When trigonal Al₅Ag(10-10) (space group P-3m1) (12.4 Å film) is calculated with LDA (remark: doubtful), the workfunction is 4.46 eV.
We ran LDA on Ir substituting for Mo in 2H-MoTe2 (space group P63/mmc) (1 in 8) (remark: doubtful: it includes the strain energy of another functional's geometry) and found that its substitution energy is 1.83 eV.